Computed values

Compound; Symmetry; Functional; Root-mean-square displacement of oxygen atoms along a at 298 K [Å]; rms vibrational amplitude of O in the b direction at 298 K [Å]; O c-axis RMS displacement at 298 K [Å]
monoclinic Ge2V2O7; C2/c; r2SCAN+U; 0.106; 0.097; 0.115